Crystal & Space group & Case & Method & Remark & Result \\
\hline
elemental rhodium (Rh) & #225 & Hf randomly substituted for Rh, N$_{defects}$/N$_{sites}$ = 2.9/100, static ions, directional average & r2SCAN + Kubo-Greenwood on PBEsol geometries & - & residual resistivity ρ$_{0}$ 8.5 uOhm cm; specific residual resistivity of the defects ρ$_{0}$/c 2.9 μΩ cm per % of sites \\
amorphous-phase Ru$_{48}$Ta$_{12}$C$_{40}$ & - & static configuration from a melt quench & LDA + Kubo-Greenwood on PBEsol geometries & the same calculation in r2SCAN missed its lab check on glasses; some light atoms bonded to each other; a learned potential made the glass & residual resistivity ρ$_{0}$ 184 uOhm cm \\
amorphous-phase Mo$_{54}$N$_{36}$O$_{10}$ & - & static configuration from a melt quench & r2SCAN + Kubo-Greenwood on PBEsol geometries & this method missed its lab check on glasses; not fully relaxed; a learned potential made the glass & residual resistivity ρ$_{0}$ 233 uOhm cm \\
aluminium (Al) & #225 & Ge randomly substituted for Al, N$_{defects}$/N$_{sites}$ = 12.0/100, static ions, directional average & r2SCAN + Kubo-Greenwood on PBEsol geometries & - & residual resistivity ρ$_{0}$ 7.3 uOhm cm; specific residual resistivity of the defects ρ$_{0}$/c 0.61 μΩ cm per % of sites \\
nickel disilicide (NiSi$_{2}$) & #225 & F randomly substituted for Si, mean over directions with stationary atoms, defect-to-lattice-site ratio 2.9:100, or 4% of the silicon positions & LDA + Kubo-Greenwood on PBEsol geometries & many defects may have changed form on relaxing; not fully relaxed & residual resistivity ρ$_{0}$ 69.2 uOhm cm; specific residual resistivity of the defects ρ$_{0}$/c 24 μΩ cm per % of sites \\
TiSi2 & Cmcm & randomly placed interstitial O atoms, 3.0 per 100 lattice sites, begun on the site that a later DFT search found, atoms at rest, averaged over directions & LDA + Kubo-Greenwood on PBEsol geometries & not checked against measurements; the extrapolation to zero broadening is over 20% unsure & residual resistivity ρ$_{0}$ 74.2 uOhm cm; specific residual resistivity of the defects ρ$_{0}$/c 24 μΩ cm per % of sites \\
amorphous-phase Mo$_{54}$Si$_{36}$N$_{10}$ & - & static configuration from a melt quench & r2SCAN + Kubo-Greenwood on PBEsol geometries & this method missed its lab check on glasses; quenched so fast that a real film may be bonded otherwise; a learned potential made the glass & residual resistivity ρ$_{0}$ 185 uOhm cm \\
Ir & Fm-3m & randomly placed As atoms on Ir sites, 12.0 per 100 lattice sites, atoms at rest, averaged over directions & PBEsol + Kubo-Greenwood & spin-orbit coupling, which is left out, would probably raise it & residual resistivity ρ$_{0}$ 52.3 uOhm cm; specific residual resistivity of the defects ρ$_{0}$/c 4.4 μΩ cm per % of sites \\
amorphous-phase Ta$_{36}$Al$_{24}$C$_{40}$ & - & static configuration from a melt quench & r2SCAN + Kubo-Greenwood on PBEsol geometries & this method missed its lab check on glasses; some light atoms bonded to each other; a learned potential made the glass & residual resistivity ρ$_{0}$ 232 uOhm cm \\
amorphous-phase Ta$_{54}$Ti$_{36}$N$_{10}$ & - & static configuration from a melt quench & r2SCAN + Kubo-Greenwood on PBEsol geometries & this method missed its lab check on glasses; a learned potential made the glass & residual resistivity ρ$_{0}$ 152 uOhm cm \\
trichromium silicide (Cr$_{3}$Si) & #223 & Si randomly substituted for Cr, Mott two-current model, 6.2 in every 100 lattice sites, equivalent to 8% of Cr sites, spins initialized ferromagnetically, lattice vibrations neglected, direction-averaged & PBEsol + Kubo-Greenwood & spin mixing could raise it & residual resistivity ρ$_{0}$ 74.3 uOhm cm; specific residual resistivity of the defects ρ$_{0}$/c 12 μΩ cm per % of sites \\
cobalt disilicide (CoSi$_{2}$) & #225 & Cl randomly substituted for Co, mean over directions with stationary atoms, defect-to-lattice-site ratio 12.1:100, or 36% of the cobalt positions & r2SCAN + Kubo-Greenwood on PBEsol geometries & the true value may be far higher, owing to localization; the lattice partly rebuilt itself on relaxing; a cell changed shape, which a film might not allow; not fully relaxed & residual resistivity ρ$_{0}$ 511 uOhm cm; specific residual resistivity of the defects ρ$_{0}$/c 42 μΩ cm per % of sites \\